Calculated properties

r²SCAN gives the 193Ir Mössbauer parameters of tetragonal YTiIr₂Al (I4̄m2, No. 119) an Ir Mössbauer shift δ (w.r.t. Ir metal) of 2.20 mm/s. r²SCAN predicts that the 193Ir Mössbauer parameters of rhombohedral Ag₆IrF₁₂ (R3̄, No. 148) has an Ir Mössbauer shift δ (w.r.t. Ir metal) of -1.76 mm/s. r²SCAN predicts that the 193Ir Mössbauer parameters of tetragonal Nb₂Ir₂In (P4/mbm, No. 127) has an Ir Mössbauer shift δ (w.r.t. Ir metal) of 1.42 mm/s. r²SCAN predicts that the 193Ir Mössbauer parameters of orthorhombic EuIrGe₂ (Cmcm, No. 63) has an Ir Mössbauer shift δ (w.r.t. Ir metal) of 0.63 mm/s. r²SCAN gives the 193Ir Mössbauer parameters of rhombohedral InIrSe₃ (R3̄, No. 148) an Ir Mössbauer shift δ (w.r.t. Ir metal) of -0.98 mm/s. r²SCAN gives the 193Ir Mössbauer parameters of monoclinic La₃Ir₂In₃ (C2/m, No. 12) an Ir Mössbauer shift δ (w.r.t. Ir metal) of 0.92 mm/s. r²SCAN predicts that the 193Ir Mössbauer parameters of trigonal CaBiIrO₆ (P3̄1c, No. 163) has an Ir Mössbauer shift δ (w.r.t. Ir metal) of 1.02 mm/s. r²SCAN predicts that the 193Ir Mössbauer parameters of monoclinic Y₃IrSi₃ (C2/m, No. 12) has an Ir Mössbauer shift δ (w.r.t. Ir metal) of 0.06 mm/s. r²SCAN gives the 193Ir Mössbauer spectrum of Zr2Rh5Ir (Pbam) an Ir Mössbauer shift δ (w.r.t. Ir metal) of 1.01 mm/s. r²SCAN gives the 193Ir Mössbauer parameters of orthorhombic ZrIrGe (Pnma, No. 62) an Ir Mössbauer shift δ (w.r.t. Ir metal) of -0.20 mm/s. r²SCAN predicts that the 193Ir Mössbauer parameters of orthorhombic Cu₂NpIrO₈ (Cmmm, No. 65) has an Ir Mössbauer shift δ (w.r.t. Ir metal) of 0.30 mm/s. r²SCAN gives the 193Ir Mössbauer parameters of tetragonal Y₅Ir₂Zn (I4/mcm, No. 140) an Ir Mössbauer shift δ (w.r.t. Ir metal) of 2.53 mm/s. r2SCAN+rVV10 gives the 193Ir Mössbauer parameters of monoclinic Pd₂IrSe₆ (C2/m, No. 12) an Ir Mössbauer shift δ (w.r.t. Ir metal) of -0.51 mm/s. r²SCAN predicts that the 193Ir Mössbauer parameters of cubic MgRuIrSi (F4̄3m, No. 216) has an Ir Mössbauer shift δ (w.r.t. Ir metal) of -0.49 mm/s and a quadrupolar splitting for Ir of 0.00 mm/s. r²SCAN predicts that the 193Ir Mössbauer parameters of trigonal LaIrF₆ (P3̄1c, No. 163) has an Ir Mössbauer shift δ (w.r.t. Ir metal) of -3.16 mm/s. r²SCAN predicts that the 193Ir Mössbauer parameters of monoclinic Co₂Ni₂Ir (C2/m, No. 12) has an Ir Mössbauer shift δ (w.r.t. Ir metal) of 0.85 mm/s.